We ran HSE06+D3(BJ) on a S_{Sn}⁰ center (site 1 of 4) in ordered SnS₁.₇₅Te₀.₂₅ (space group Pm, No. 6) (24-atom simulation cell) and found that its average DOS within approximately ±0.4 eV of the Fermi level is 0.045 states/eV per atom. We ran r²SCAN on a Pt_{Cu} center in CuGa₂Rh₄Zn (space group P4/mmm, No. 123) (1 out of 4) and found that its average DOS within approximately ±0.4 eV of the Fermi level is 0.584 states/eV per atom. We ran HSE06 on ZrNi3Ge2 (space group P63/mmc) and found that its average DOS within approximately ±0.4 eV of the Fermi level is 0.452 states/eV per atom. We ran r²SCAN on NiPdSn₂ (space group P4mm, No. 99) and found that its average DOS within approximately ±0.4 eV of the Fermi level is 0.361 states/eV per atom. We ran BEEF-vdW on TiNb2 (space group I4/mmm) and found that its average DOS within approximately ±0.4 eV of the Fermi level is 1.647 states/eV per atom. We ran HSE06 on Cu substituting for Au in Au3Ag7Zn (space group P3) (1 in 9) (remark: doubtful) and found that its average DOS within approximately ±0.4 eV of the Fermi level is 0.208 states/eV per atom. We ran r²SCAN on C substituting for P in CaRhP (space group P213) (1 in 8) and found that its average DOS within approximately ±0.4 eV of the Fermi level is 0.353 states/eV per atom. When Ag8CuIn3 (space group P3m1) is calculated with SG4, the average DOS within approximately ±0.4 eV of the Fermi level is 0.294 states/eV per atom. When a Co_{Ir} center in IrYZn (space group Cmcm, No. 63) (1 out of 12) is calculated with r²SCAN, the average DOS within approximately ±0.4 eV of the Fermi level is 0.483 states/eV per atom. We ran PBEsol on a neutral H interstitial in PdCuTe4 (space group P2/m) (24-atom cell) (remark: doubtful: this method may have relaxed the cell to another structure than the given one) and found that its average DOS within approximately ±0.4 eV of the Fermi level is 0.521 states/eV per atom. When a Sb_{Al} center in D03 AlCu₃ (1 out of 8) is calculated with LDA, the average DOS within approximately ±0.4 eV of the Fermi level is 0.270 states/eV per atom. We ran HSE06 on an As_{P}⁰ center (site 6 of 6) in ordered Ta₀.₂₅Nb₀.₇₅As₀.₂₅P₀.₇₅ (space group Cm, No. 8) (32-atom simulation cell) and found that its average DOS within approximately ±0.4 eV of the Fermi level is 0.144 states/eV per atom. We ran HSE06 on Cu10Hg4AlGa (space group Cmmm) and found that its average DOS within approximately ±0.4 eV of the Fermi level is 0.203 states/eV per atom. When an Y_{Sc} center in rock-salt SSc (1 out of 27) is calculated with PBEsol, the average DOS within approximately ±0.4 eV of the Fermi level is 0.493 states/eV per atom. We ran PBEsol on a Pd_{Rh} center in MgRhZr (space group Pnma, No. 62) (1 out of 8) and found that its average DOS within approximately ±0.4 eV of the Fermi level is 0.616 states/eV per atom. We ran r2SCAN+SOC on a Zrᵢ⁰ center in Mg₂TiZr₂ (space group I4/mmm, No. 139) (65-atom simulation cell) and found that its average DOS within approximately ±0.4 eV of the Fermi level is 0.716 states/eV per atom. When a Hᵢ⁰ center in AlIrV₆ (space group Pm3̄, No. 200) (32-atom simulation cell) is calculated with rev-vdW-DF2, the average DOS within approximately ±0.4 eV of the Fermi level is 0.949 states/eV per atom. When Ag₂GaZnZr₁₂ (space group Fm3̄, No. 202) is calculated with BLYP, the average DOS within approximately ±0.4 eV of the Fermi level is 1.032 states/eV per atom. When Ga₄InIrY (space group P4/mmm, No. 123) is calculated with PBEsol, the average DOS within approximately ±0.4 eV of the Fermi level is 0.302 states/eV per atom. We ran r²SCAN on a Ptᵢ⁰ center in BPt₂ (space group Fddd, No. 70) (24-atom simulation cell) and found that its average DOS within approximately ±0.4 eV of the Fermi level is 0.350 states/eV per atom. When a Bi_{S} center (site 1 of 3) in S₅Se₃Sn₃W (space group Cm, No. 8) (1 out of 10) is calculated with r2SCAN+SOC, the average DOS within approximately ±0.4 eV of the Fermi level is 0.234 states/eV per atom. When Ru3PtNi2 (space group Pmma) is calculated with HSE06, the average DOS within approximately ±0.4 eV of the Fermi level is 0.908 states/eV per atom. When La4GeAs2 (space group I-42d) is calculated with optB88-vdW, the average DOS within approximately ±0.4 eV of the Fermi level is 0.841 states/eV per atom. When BaNiGe (space group Pnma) is calculated with HSE06, the average DOS within approximately ±0.4 eV of the Fermi level is 0.428 states/eV per atom.